## MgCr₂TaO₆ (R3, rhombohedral), same cell size and shape as MgV₂TaO₆
PBEsol+DMFT results
largest long-lived d-shell local moment in the paramagnetic state: 3.799 μ_B
largest instantaneous d-electron local moment: 3.870 μ_B